Simulation summary

With r²SCAN, we obtain for an In atom (bonded to 5 O; 2.05 Å from the defect) at an O vacancy (charge 0; the missing O was bonded to 2 In and 1 Ga; nearest metals Ga at 1.4 Å, In at 2.0 Å, In at 2.0 Å, Ga at 3.1 Å and Zn at 3.1 Å) in reduced-density amorphous InGaZnO4 (ρ = 4.75 g cm⁻³) (remark: such values missed their lab check, which had only other elements; a learned potential made the glass) a quadrupole coupling constant C_Q of ¹¹⁵In of 206 MHz and a quadrupolar asymmetry parameter ηQ of 0.84.

With r2SCAN ΔSCF, we obtain for Al_{Y}–Ca_{Y} in bixbyite yttrium oxide (charge -1, on the Y site with 6 O at 2.25 to 2.33 Å, atom: O with 1 Al at 1.85 Å, 2 Y at 2.38 to 2.40 Å and 1 Ca at 2.57 Å, 1.8 Å from the defect) (remark: such values missed their lab check) a ΔBE(O 1s) vs. defect-free bulk of -0.28 eV, an O 1s initial-state CLS vs. defect-free bulk of -0.43 eV and a screening contribution to the O 1s binding-energy shift with respect to the pristine crystal of 0.15 eV.

Calculations on an O atom (bonded to 2 In and 2 Zn; 2.92 Å from the defect) at an O vacancy with one H 2.6 Å away (charge -1; as H on metal; the missing O was bonded to 1 In, 1 Ga and 2 Zn; the metals nearest to the vacant site are Ga at 1.6 Å, In at 1.7 Å, Zn at 2.2 Å, Zn at 2.3 Å and Zn at 3.6 Å) in amorphous In-Ga-Zn oxide (In:Ga:Zn = 2:1:1) with r²SCAN (remark: not checked against measurements; a learned potential made the glass; metals trap two of the electrons, and in HSE06 such forms are almost never as stable as charge +1; without the cell's charged background, about 0.2 eV higher per unit of positive charge; with the core hole its sign may differ) yield an initial-state contribution to the O 1s binding energy shift from the average over O atoms in the defect-free film of -0.23 eV and an initial-state chemical shift of the O 1s XPS binding energy from the same atom's defect-free value of -0.04 eV.

With r²SCAN, we obtain for an O atom (bonded to 2 In and 2 Ga; 3.78 Å from the defect) at interstitial H (charge +1; as a hydroxyl; nearest metals Ga at 2.3 Å, Ga at 2.4 Å, Ga at 2.7 Å, Ga at 2.8 Å and In at 2.9 Å) in amorphous ternary oxide containing indium and gallium in a mole ratio of 1 to 1 (remark: such values missed their lab check; a learned potential made the glass) a ¹⁷O C_Q of 2.45 MHz and a quadrupolar asymmetry parameter ηQ of 0.33.